Formula	Case	Method	Remark	Result
clean (110) surface of molybdenum in comparison with amorphous Ta2O5 bearing 4.7 OH per square nanometer	initial uptake of bis(cyclopentadienyl)dihydridomolybdenum with no inhibitor, precursor at 10 Pa	transition-state theory on r²SCAN+rVV10 (no better than guessing on published processes)	this method missed its lab check on sticking probabilities; first steps on ideal surfaces, not a film's selectivity; one patch of a glass that a learned potential made; the slab has a lower form; this approach missed its lab check on selectivity; uptake on Mo(110) may be too high; uptake on Ta2O5 may be too low	log10 of the Mo(110)/Ta2O5 uptake rate ratio at 250 °C 6.2; log10 of the Mo(110)/Ta2O5 uptake rate ratio at 350 °C 5.9
TiN(100) (clean surface)	tricarbonyl(trimethylenemethane)ruthenium adsorbed on a full inhibitor layer of p-toluidine (bound by toluidine → C7H8N* + ½ H2; 5.6 per nm²), less one molecule per cell,, 1.78 nm² cell	optB88-vdW//r²SCAN+rVV10	not checked against measurements; its electronic state is in doubt	molecular adsorption energy (negative if bound) -0.62 eV